Simulation summary

formula & symmetry & system & method & result & experiment \\
\hline
Fe$_2$Pd$_5$ & C2/c, no. 15 & - & hybrid DFT (HSE06) & DOS within ~0.4 eV of E$_F$ 0.411 states/eV per atom & - \\
Pt$_7$Ag$_2$ & P$\bar{3}$1m, no. 162 & (0001) surface, 20.7 Å film & HSEsol & calculated band gap 0.00 eV & - \\
stishovite (SiO2) & P42/mnm & (100) surface, 10.5 Å film & non-SCC DFTB (tight binding) & surface energy per unit area 0.88 J/m^2 & SiO2 (amorphous): mean surface energy = 0.27 J/m² (surface enthalpy) \\
BaAg2Sn2 & I4/mmm & (100) surface, 7.2 Å film & MS-B86bl & work function 3.54 eV & - \\
CaY$_2$Se$_4$ & P2/m, no. 10 & $\mathrm{Bi_{Se}}$ (4-fold site), 1 in 16 & DFT (PBEsol) & net μ$_{spin}$ per cell 1 μ_B; maximum local spin moment 0.354 μ_B & - \\
Ti2NbZn3 & P4/mmm & (110) surface, 7.9 Å film & r2SCAN+D3(BJ) & surface energy per unit area 2.35 J/m^2 & - \\
TmIn3 & Pm-3m & - & SCAN+rVV10 & magnetic moment per atom 0.36 μ_B/atom & - \\
hafnium(IV) oxide & Pmn2$_1$, no. 31 & (100) surface, 8.5 Å film & hybrid DFT (HSE06) & electron affinity (EA) 1.70 eV & HfO2 (phase not stated): electron affinity = 2.7 eV \\
MoCo3Si4 & R3 & - & DFT (r2SCAN) & DOS within ~0.4 eV of E$_F$ 0.685 states/eV per atom & - \\
Ba$_4$C$_4$BrCl & C2, no. 5 & - & MACE-MPA-0 (machine-learned potential) & formation enthalpy -0.83 eV atom⁻¹ & - \\
LuPt$_2$Si$_2$ & P4/nmm, no. 129 & $\mathrm{Y_{Lu}}$, 1 in 8 & DFT (r2SCAN) & substitutional energy -0.44 eV & - \\
1T-zirconium(IV) telluride & P$\bar{3}$m1, no. 164 & $\mathrm{Na_{Zr}}$, 1 in 9 & HSE06+D3(BJ) & DOS within ~0.4 eV of E$_F$ 0.281 states/eV per atom & - \\